Formula  System  Theory  Remark  E$_{seg}$ relative to the same defect in bulk TiSi$_{2}$ (negative = bound) [eV]
interstitial B atom diffusing along the (113) twin boundary of C54-structure TiSi$_{2}$  in the a<b<c setting  RPBE  not checked against measurements  -0.72